According to the RPA on parting layers (on PBEsol's orbitals, with r2SCAN+D4's spacing and relaxation), GeTe (space group Pnma) has an ACFDT-RPA exfoliation energy E<sub>exf</sub> of 24.2 meV/Å².

At the DFT (r2SCAN) level, InAlP2 (space group P-4m2) shows a ρ<sub>calc</sub> of 3.68 g/cm3, an E<sub>hull</sub> (compound itself excluded from the hull) of 14 meV atom⁻¹ and an energy of cohesion of 3.74 eV per atom.

At the DFT (r2SCAN) level, AlB2-type ZrB<sub>2</sub> shows a B<sub>0</sub> of 243 GPa. In the lab, ZrB2 (P6/mmm) shows a bulk modulus of 218 GPa.

According to r2SCAN+rVV10, Zn<sub>4</sub>CdTe<sub>5</sub> (space group I-4) has a ρ<sub>calc</sub> of 5.74 g/cm3, an E<sub>hull</sub> (compound itself excluded from the hull) of 4 meV atom⁻¹ and an energy of cohesion of 2.58 eV per atom.

According to DFT (r2SCAN), the (010) surface of fergusonite YNbO4 (space group C2/c) has a surface energy of 0.80 J/m^2.

According to r2SCAN+rVV10, Sr3Sb2Te2S4 (space group R-3m) has an elongation of the Wulff shape of 1, a flatness of the equilibrium crystal shape of 3.34, a fractional area of the dominant set of symmetry-equivalent faces on the Wulff polyhedron of 59 %, an area-weighted mean surface energy from the Wulff construction of 0.30 J/m^2, a formation energy ΔE<sub>f</sub> for a 5 nm crystallite of -1.327 eV per atom and an equilibrium morphology sphericity of 0.70.

According to the study of adsorption in HSE06+D4 (starting from r2SCAN's structures), V<sub>8</sub>TiHf<sub>3</sub>(20-1) surface (space group Cm) has a hydrogen adsorption energy E<sub>ads</sub> at the HSE06-D4 level of -1.11 eV.

At the DFT (PBEsol) level, NbTi<sub>2</sub>C<sub>3</sub> (space group Pnma) shows a ΔH<sub>f</sub> of -0.84 eV per atom.

At the DFT (r2SCAN) level, HT-TiTbGe shows a ρ<sub>calc</sub> of 7.28 g/cm3, an E<sub>hull</sub> (compound itself excluded from the hull) of -52 meV atom⁻¹ and a density of states at the Fermi level of 0.45 per eV per atom.

At the DFT (r2SCAN) level, the (001) surface of TiCd (space group P4/nmm) shows a work function of 4.04 eV.

According to DFT (r2SCAN), SmPt2Cu3 (space group P6/mmm) has a ρ<sub>calc</sub> of 12.47 g/cm3, an E<sub>hull</sub> (compound itself excluded from the hull) of 5 meV atom⁻¹ and a density of states at the Fermi level of 0.24 per eV per atom.

At the r2SCAN+rVV10 level, Cd<sub>2</sub>Hf<sub>4</sub>N(111) surface (space group Fd-3m) shows a surface energy of 1.82 J/m^2.

According to the study of adsorption in HSE06 (starting from r2SCAN's structures), the (010) surface plane of alumotantite (TaAlO<sub>4</sub>) (slab: large) has an E<sub>ads</sub> of OH (HSE06) of 1.76 eV.

At the DFT (r2SCAN) level, Na6Pb3P4S16 (space group R3m) shows a magnetic moment per atom of 0.00 μ_B/atom.

At the DFT (r2SCAN) level, Co2Fe2SmB (space group Cmm2) (remark: 4f moments left out) shows a highest magnetic moment on any atom of 2.90 μB, a saturation magnetisation μ_0M_s of 0.00 T, a magnitude of the spin polarization at the Fermi level of 0.00 % and an energy advantage of parallel spin alignment over the best alternative arrangement of -15 meV per magnetic atom. In experiments on Co2Fe2SmB (CeCo4B type, P6/mmm), the saturation magnetisation is 0.891 T (4.2 K).

At the DFT (r2SCAN) level, NaBa4Al2B8O18Cl3 (space group P42nm) shows a rigidity modulus of 37 GPa and a Young's modulus of elasticity of 93 GPa.